Q: What does HSE06 on r²SCAN geometries give for an O atom (bonded to 2 Ga and 1 Zn at 1.89 to 1.96 Å) in amorphous InGaZnO$_{4}$ with a low mass density of 4.75 g cm⁻³ (defect-free, melt-quenched sample 5) (remark: such values missed their lab check; a learned potential made the glass)?
A: The ¹⁷O NMR quadrupolar coupling parameter C_Q is 3.37 MHz.